Calculated properties

crystal & space group & theory & remark & result \\
\hline
tetragonal Au1 Ni1 Pd1 & No. 129 & r²SCAN+SOC & - & palladium orbital moment m_orb for S ∥ c 0.018 μB; μ_orb of Pd (spins ∥ a) 0.015 μB \\
a-In–Sb–Te (8 at.% In, 57 at.% Sb and 35 at.% Te) & - & r²SCAN with HSE06's shift & a learned potential made the glass; this method failed a lab check: Tauc gap, between like materials & calculated Tauc band gap 0.334 eV \\